Task: estimate the ωB97M-V/SMD//B3LYP-D4 result for the third transition state in the aqueous cleavage of the Ta-O bond of TaO(OH)2-OTaO(OH)2 (a cluster model of Ta2O5) by acetic acid (3 further explicit waters, etchant at 1 mol/L, a path on which the metal first binds the new group; at this point: Ta-O breaks).
Answer: Ta-O Wiberg bond order (bond to the leaving group) 0.05, intrinsic atomic orbital charge on the central Ta 2.07 e and intrinsic atomic orbital charge on the leaving O -0.83 e

Task: estimate the ωB97M-V/SMD//B3LYP-D4 result for the second intermediate in Ta–O bond cleavage of TaO(OH)₂-OTaO(OH)₂ (Ta₂O₅ cluster model) by H₃PO₄ in water (3 further explicit waters, etchant at 1 mol/L, a path on which the metal first binds the new group; at this point: with the bond whole and a new group other than water on the metal).
Answer: Ta-O Wiberg bond order (bond to the leaving group) 0.44, intrinsic atomic orbital charge on the central Ta 2.01 e and intrinsic atomic orbital charge on the leaving O -0.81 e

Task: estimate the ωB97M-V/SMD//B3LYP-D4 result for the first saddle point along the reaction coordinate for Ta–O cleavage by HF₂⁻ in water (Ta₂O₅ modeled as a TaO(OH)₂-OTaO(OH)₂ cluster) (3 further explicit waters, etchant at 1 mol/L, a path on which the metal first binds the new group; at this point: Ta-F forms and H transfer).
Answer: Ta-O Wiberg bond order (bond to the leaving group) 0.89, intrinsic atomic orbital charge on the central Ta 1.91 e, intrinsic atomic orbital charge on the leaving O -0.82 e and Ta-F Wiberg bond order (forming bond) 0.05

Task: estimate the ωB97M-V/SMD//B3LYP-D4 result for the first transition state for Ta–O bond cleavage in TaO(OH)₂-OTaO(OH)₂ (Ta₂O₅ cluster model) by H₂SO₄ in water (3 further explicit waters, etchant at 1 mol/L, its parts already together, a path on which the metal first binds the new group; at this point: Ta-O forms and H transfer).
Answer: Ta-O Wiberg bond order (bond to the leaving group) 0.94, intrinsic atomic orbital charge on the central Ta 2.04 e, intrinsic atomic orbital charge on the leaving O -0.79 e and Ta-O Wiberg bond order (forming bond) 0.05

Q: What does ωB97M-V/SMD//B3LYP-D4 give for the third transition state in the aqueous cleavage of the Ta-O bond of TaO(OH)2-OTaO(OH)2 (a cluster model of Ta2O5) by HF with H3O⁺ (3 further explicit waters, etchant at 1 mol/L, its parts already together, a path on which the metal first binds the new group; at this point: Ta-O breaks)?
A: The Ta-O Wiberg bond order (bond to the leaving group) is 0.04, the intrinsic atomic orbital charge on the central Ta is 2.11 e and the intrinsic atomic orbital charge on the leaving O is -0.75 e.

Q: What does ωB97M-V/SMD//B3LYP-D4 give for the first intermediate in the aqueous cleavage of the Ta-O bond of TaO(OH)2-OTaO(OH)2 (a cluster model of Ta2O5) by two HF (3 further explicit waters, etchant at 1 mol/L, its parts already together, a path on which the metal first binds the new group; at this point: with the bond whole and a new group other than water on the metal)?
A: The Ta-O Wiberg bond order (bond to the leaving group) is 0.77, the intrinsic atomic orbital charge on the central Ta is 2.03 e, the intrinsic atomic orbital charge on the leaving O is -0.79 e and the Ta-F Wiberg bond order (new bond) is 0.63.

Task: estimate the ωB97M-V/SMD//B3LYP-D4 result for the second transition state in the aqueous cleavage of the Ta-O bond of TaO(OH)2-OTaO(OH)2 (a cluster model of Ta2O5) by HF2⁻ with NH4⁺ (3 further explicit waters, etchant at 1 mol/L, its parts already together, a path on which the metal first binds the new group; at this point: Ta-F forms).
Answer: Ta-O Wiberg bond order (bond to the leaving group) 1.09, intrinsic atomic orbital charge on the central Ta 2.06 e, intrinsic atomic orbital charge on the leaving O -0.79 e and Ta-F Wiberg bond order (forming bond) 0.04